DFT results

[r2SCAN] WSi2 in I4/mmm, cleavage on the (110) plane, C11b structure, cut between atomic planes 2.27 Å apart, with W and Si outermost on both sides: surface broken bond density Db = 33.9 per nm², constrained (uniaxial-strain) modulus M normal to the plane = 506 GPa
[r2SCAN+rVV10] amorphous Si₃N₄ film surface with NH₂ and NH site densities of 4.3 and 4.3 nm⁻², respectively, reaction N-H* + WF6 → N-WF5* + HF at a full inhibitor layer of acetic acid (bound by AcOH + NH2* → C2H3O2* + NH3; 4.3 per nm²), 1.16 nm² cell (remark: one patch of a glass that a learned potential made; the slab has a lower form): Bader partial charge on the reacting N atom in the transition-state structure = -1.97 e, Bader partial charge on the reacting H atom in the transition-state structure = 0.64 e, Bader partial charge on the reacting W atom in the transition-state structure = 3.35 e, Bader partial charge on the reacting F atom in the transition-state structure = -0.72 e
[LAK on r2SCAN geometries] amorphous oxide of In and Ga in the atomic ratio 3:1, O atom (bonded to 3 In; 2.83 Å from the defect) at interstitial H (charge -1; as H on metal; nearest metals In at 1.9 Å, In at 2.0 Å, Ga at 2.8 Å, Ga at 3.2 Å and In at 3.4 Å) (remark: such values missed their lab check; a learned potential made the glass; usually not the lowest form at this charge): ¹⁷O QCC (C_Q) = 4.11 MHz
[ωB97M-V//ωB97X-D3(BJ)] gas-phase dissociation ZrCpMe2⁻ → ZrMe2⁻ + Cp (remark: not checked against measurements; a ground state's spin is unsure): dissociation energy D_0 = 4.20 eV
[r2SCAN] O_i at the asymmetric 86° GB (8 9̄ 1 5)/(4 3̄ 1̄ 1̄5), hcp Ru, site ranked 58 of 143 from the most stable by a learned potential, 0.97 solute atoms per nm²: nearest-neighbour O–Ru spacing (minimum) = 1.94 Å, Bader charge of the O solute = -0.99 e, oxygen solute atomic volume from Voronoi tessellation = 11.3 Å3
[r2SCAN] A-lanthanum(III) oxide, silicon–vacancy defect pair (Si_La–V_La), charge -2 (remark: such values missed their lab check): initial-state O 1s core-level shift ΔEB with respect to the perfect crystal for the atom at 4.3 Å from the defect centre = -0.56 eV, initial-state O 1s core-level shift ΔEB with respect to the perfect crystal for the atom at 4.4 Å from the defect centre = -0.51 eV, initial-state O 1s core-level shift ΔEB with respect to the perfect crystal for the atom at 4.6 Å from the defect centre = -0.51 eV, initial-state O 1s core-level shift ΔEB with respect to the perfect crystal for the atom at 4.8 Å from the defect centre = -0.14 eV, initial-state O 1s core-level shift ΔEB with respect to the perfect crystal for the atom at 5.2 Å from the defect centre = -0.48 eV
[LAK + Boltzmann transport with a constant mean free path] LaPd₂Sb₂ in P4/nmm, r2SCAN structure (remark: not checked against measurements): transverse orbital magnetoresistance Δρ/ρ at Bλ = 100 T nm (averaged over three axes) = 4.4 %, transverse orbital magnetoresistance Δρ/ρ at Bλ = 1000 T nm (averaged over three axes) = 89 %, longitudinal orbital magnetoresistance Δρ/ρ at Bℓ = 100 T nm, averaged over three axes = 1.6 %, longitudinal orbital magnetoresistance Δρ/ρ at Bℓ = 1000 T nm, averaged over three axes = 19 %
[ωB97M-V//r2SCAN+rVV10] Si₀.₅Ge₀.₅(100) 2×1 with a single F bonded to each dimer atom, etch step (*Ge)2GeF2 + HF(g) → (*Ge)GeF3 + *GeH (HF breaking the Ge-Ge back bond; once the site has reacted with 1 F2), 1.22 nm² cell (remark: not checked against measurements; one random arrangement of the alloy): adsorption energy before reaction (negative if bound) = -0.55 eV, reaction energy from the separated reactants to the product = -0.07 eV
[HSE06-D3(BJ)//r2SCAN+rVV10] amorphous Al₂O₃ with 7.2 OH/nm², reaction O-H* + Ru(C6H6)(chd) → O-Ru(chd)(C6H6·H)* (Ru(C6H6)(chd) = (benzene)(1,3-cyclohexadiene)ruthenium), 1.11 nm² cell (remark: r2SCAN+rVV10 missed its lab check on barriers; a lower path may exist; includes a surface proton's move; one patch of a glass that a learned potential made; the slab has a lower form): activation energy from the adsorbed state = 2.23 eV
[r2SCAN+rVV10] AlN held in the flat h-BN-type structure with 8.33% cation substitution by yttrium arranged as complete [0001] columns, stress-free, Al44Y4N48 cell: mean Bader net atomic charge on aluminum = 2.52 e, mean Bader net atomic charge on yttrium = 1.97 e, mean Bader net atomic charge on nitrogen = -2.47 e
[RPBE on rescaled r2SCAN geometries] excess oxygen atom in a-Ta₄N₅, in one cell, at the highest saddle of the easiest endless path, with nearby atoms Ta 1.99, Ta 2.04, Ta 2.18, Ta 2.34 Å away, without zero-point energy (remark: not checked against measurements; a most stable site has a host atom moved to another place, and a lower one may have been missed; a lower path may have been missed; for H in metallic glasses such barriers are mostly above the measured ones; a learned potential made the glass): diffusion barrier = 3.33 eV
[rev-vdW-DF2//r2SCAN+rVV10] bare W(110) surface, (diethylamino)trimethylsilane adsorbed, 1.13 nm² cell (remark: this method missed its lab check on desorption): adsorption energy for molecular (undissociated) adsorption, negative if favourable = -0.91 eV
[HSE06 (relaxed in HSE06) + transition-state theory with r2SCAN prefactors] amorphous indium gallium zinc oxide (In:Ga:Zn = 1:3:6 in atomic ratio) with interstitial hydrogen, mean over samples (remark: a learned potential made the glass; the activation energy is too high, to judge by measurements): Ea(D) of the defect (q = +1, 100–400 °C) = 1.13 eV
[PBE0-D3(BJ)//ωB97X-D3(BJ)] gaseous BF3(OH2), name: aquatrifluoroboron (remark: not checked against measurements; not a one-electron transition, so may not be a spectrum's first strong band): vertical photodetachment energy of the anion (loosely associated fragments) = 5.71 eV
[r2SCAN] a-InGaZnO₄ cooled at a rate of 3 × 10¹² K/s, Zn atom (bonded to 4 O and 1 H; to 5 O without the defect; 1.76 Å from the defect) at interstitial H (charge -1; as H on metal; nearest metals Zn at 1.6 Å, Zn at 1.8 Å, Ga at 2.8 Å, Ga at 3.0 Å and In at 3.1 Å) (remark: such values missed their lab check; a learned potential made the glass; usually not the lowest form at this charge): ⁶⁷Zn quadrupole coupling C_Q (eQV_zz/h) = 20.2 MHz, EFG tensor asymmetry = 0.57
[scalar-relativistic MP2] an isolated pair of neutral Mn and Zr atoms, lowest electronic state found, relative to the separate atoms (remark: not checked against measurements; less sure, as one determinant describes the pair poorly; far from CCSD(T), as second order isn't enough): E_int at R = 1.3 Å = 11.62 eV, E_int at R = 1.4 Å = 1.011 eV, E_int at R = 1.5 Å = -4.705 eV, E_int at R = 1.6 Å = -5.423 eV, E_int at R = 1.8 Å = 2.002 eV
[rev-vdW-DF2] AlCl₃ on Ir(111): minimum bond length from adsorbed-species aluminum to surface iridium = 2.45 Å, minimum bond length from adsorbed-species chlorine to surface iridium = 2.47 Å, longest Al–Cl bond in the adsorbed species = 2.27 Å
[PBEsol on rescaled r2SCAN geometries] nickel monosilicide in Pnma, diffusion of interstitial phosphorus, at rest P takes a site of Ni and pushes that atom out (remark: not checked against measurements; reaching this path from the most stable site may cost more): diffusion barrier in the (001) plane without zero-point correction = 1.78 eV, energy barrier to diffusion parallel to the (001) plane with zero-point vibrational energy from r2SCAN = 1.76 eV
[scalar-relativistic r2SCAN] an isolated pair of neutral Li and F atoms, lowest electronic state found, classical scattering by the repulsive part of the potential, by centre-of-mass energy (remark: not checked against measurements): momentum-transport cross section for collisions at 100 eV = 0.961 Å², momentum-transport cross section for collisions at 300 eV = 0.392 Å², momentum-transport cross section for collisions at 1000 eV = 0.135 Å², momentum-transport cross section for collisions at 3000 eV = 0.0403 Å²
[r2SCAN+rVV10] Ge(100)-(2×1), with one OH and one H on each dimer, and every OH on the same side of the row, band of the N-C stretch of CH3 bonded to N (mixed with the C-C stretch of CH3 bonded to C; skeletal bend at Hf bonded to three N and O; the lower in wavenumber of 2 such; one mode per cell) at the reacting site after the step O-H* + Hf(NEtMe)4 → O-Hf(NEtMe)3* + HNEtMe, 1.3 nm² cell (remark: the product may have lower forms): harmonic frequency = 1029 cm-1
[PBE0-D3(BJ)] gas-phase reaction Ge(NEtMe)4 + HF → GeF(NEtMe)3 + HNEtMe (remark: not checked against measurements): reaction enthalpy change, ΔH_rxn (298 K) = -54.5 kJ/mol, ΔS_rxn at 298 K and 1 bar = 70 J/(mol K)
[r2SCAN + Boltzmann transport with electron-phonon scattering] Li2AuGa in F-43m (remark: this method missed its lab check on Hall coefficients for a constant mean free path): initial slope dρ_H/dB of the ordinary Hall resistivity at 295 K (negative if electron-like) = 1.15 ×10⁻¹⁰ m³/C, 295 K carrier Hall mobility (phonon scattering only) = 13 cm² V⁻¹ s⁻¹
[ωB97M-V/SMD//B3LYP-D4] aqueous reaction between the HF₂⁻ anion and SiF₃-CH(SiH₃)₂ (a cluster analogue of SiC or SiCO) that breaks the Si–C linkage, 3 further explicit waters, etchant at 1 mol/L, associative path (remark: this method missed its lab check): E_elec(RC) rel. to isolated reactants = -32.1 kJ/mol, electronic energy ΔE of the first TS (formation of the silicon-fluorine bond) with the isolated reactants as zero = -36.0 kJ/mol, electronic energy of INT1 (adduct) relative to the isolated reactants = -77.0 kJ/mol, electronic energy of the second transition state relative to the separated reactants (Si-F forms and H transfer) = -56.2 kJ/mol, electronic energy of the addition intermediate Int2 relative to the separated-reactant asymptote = -77.5 kJ/mol, electronic energy of the third transition state relative to the separated reactants (Si-C breaks and 3 H transfers) = 25.2 kJ/mol
[HSE06] elemental silicon-I, arsenic–platinum defect pair (As_Si–Pt_Si), charge 0, spin 1/2, about Cs symmetry, nucleus: As with 3 Si at 2.37 to 2.38 Å and 1 Pt at 2.43 Å, part of the defect, 2.43 Å from the atom with the most spin (remark: the isotropic part lacks core polarization; in a test radical the isotropic part was over 25% off the all-electron value): A_iso(⁷⁵As) = -44.5 MHz, axial component T of the As-75 hyperfine tensor (A∥ = a_iso + 2T) = -1.85 MHz
[PBEsol] Mo-for-Ru substitution at the Σ5 (310)[001] symmetric tilt grain boundary in RuAl of CsCl type, one solute atom per 0.84 nm² (remark: not checked against measurements): lowest segregation energy, referenced to a substitutional site in bulk RuAl (negative values favour segregation) = -1.24 eV
[r2SCAN] amorphous In-Zn oxide (In:Zn = 1:1), In atom (bonded to 5 O; 2.92 Å from the defect) at interstitial H (charge +1; as a hydroxyl; nearest metals Zn at 2.2 Å, Zn at 2.3 Å, In at 2.4 Å, Zn at 2.8 Å and In at 2.9 Å) (remark: such values missed their lab check, which had only other elements; a learned potential made the glass): ¹¹⁵In NMR quadrupolar coupling parameter C_Q = 99 MHz, EFG tensor asymmetry = 0.89
[transition-state theory on optB88-vdW//r2SCAN+rVV10 (no better than guessing on published processes)] natively oxidized Cu (modeled by Cu₂O(100), 5.6 μ-OH/nm²) vs amorphous SiO₂ (4.1 OH/nm²), initial uptake of MoCl5 after the inhibitor (dimethylamino)trimethylsilane (100 Pa; a full layer wherever it stays), precursor at 10 Pa (remark: r2SCAN+rVV10 missed its lab check on sticking probabilities; first steps on ideal surfaces, not a film's selectivity; one patch of a glass that a learned potential made; the slab has a lower form; this approach missed its lab check on selectivity; uptake on oxidised Cu is rough): log10 of the uptake rate ratio, surface-oxidized Cu versus SiO₂, 250 °C = -3.9
[r2SCAN-D4//ωB97X-D3(BJ)] the gas-phase dissociative ionization e⁻ + AlMe2(NHtBu) → AlMe2⁺ + NHtBu + 2 e⁻ (remark: not checked against measurements): minimum energy thermochemically required for the reaction at 0 K = 10.36 eV
[r2SCAN] 2H-tungsten(IV) selenide in P6₃/mmc, oxygen–vacancy defect pair (O_Se–V_W), 2H polytype, at the measured lattice, charge 0, Cs symmetry, local vibrational mode: the highest of 4 (remark: the ground state's spin is unsure): harmonic vibrational frequency = 604 cm-1, harmonic vibrational frequency with ¹⁸O substituted for ¹⁶O at the defect O atom = 572 cm-1
[r2SCAN-D4//ωB97X-D3(BJ)] gaseous RuI(CO)⁺, triplet, cation of: carbonyliodoruthenium: Eel(quintet) − Eel(triplet) = 0.52 eV
[RPBE on r2SCAN geometries] metallic rhodium in Fm3̄m, Mo substituting for Rh at an intrinsic stacking fault (ISF) on (111) (remark: not checked against measurements): segregation energy at the site closest to the fault plane (negative = bound) = -0.145 eV
[HSE06 on r2SCAN geometries] Li atom added to borophosphosilicate glass (3 B : 2 P : 14 Si), charge +1, mean over cells (remark: not checked against measurements; the glass is a bond-switching model): energy barrier to migrate 10 Å from the most stable site = 1.56 eV